Computed values

Task: estimate the r2SCAN+rVV10 result for In-doped anatase TiO2 with 2 In substituting for Ti and 1 oxygen vacancy per 12 formula units (minimum-energy configuration among those examined, symmetry P1, at zero applied stress, ideal anatase axes ordered a ≤ b) (remark: this method missed its lab check).
Answer: fraction of the c-axis ionic permittivity due to the soft mode 0.08